DFT results

Q: What does PBEsol on HSE06 geometries give for a defect pair of H in an interstitial position and Hf-site W in ordered Hf₀.₅Zr₀.₅O₂ in No. 7 (polar orthorhombic phase, Hf and Zr in alternate (001) planes, charge 0, spin 1/2, about C1 symmetry, nucleus: W with 1 H at 1.65 Å and 7 O at 2.05 to 2.22 Å, part of the defect and with the most spin) (remark: transition-metal guests' couplings missed their lab check; the orbital term is left out, and may be large; the isotropic part lacks core polarization)?
A: The anisotropic ¹⁸³W hyperfine coupling constant b (A∥ = a + 2b) is -33.3 MHz.

Task: estimate the r²SCAN on HSE06 geometries result for Si-site W in zinc blende Si₀.₅Ge₀.₅ (an ordered alloy, charge 0, spin 1, about Td symmetry, nucleus: W with 4 Ge at 2.48 to 2.49 Å, part of the defect and with the most spin) (remark: transition-metal guests' couplings missed their lab check; the orbital term is left out, and may be large; the isotropic part lacks core polarization; in a test radical the isotropic part was over 25% off the all-electron value).
Answer: anisotropic ¹⁸³W hyperfine coupling constant b (A∥ = a + 2b) 0.00 MHz

Task: estimate the hybrid DFT (HSE06) result for a defect pair of Hf-site W and Hf-site Ca in monoclinic hafnia in No. 14 (charge -2, spin 1, about C1 symmetry, nucleus: W with 7 O at 1.97 to 2.21 Å, part of the defect and with the most spin) (remark: transition-metal guests' couplings missed their lab check; the orbital term is left out, and may be large; the isotropic part lacks core polarization; in a test radical the isotropic part was over 25% off the all-electron value).
Answer: anisotropic ¹⁸³W hyperfine coupling constant b (A∥ = a + 2b) 10.4 MHz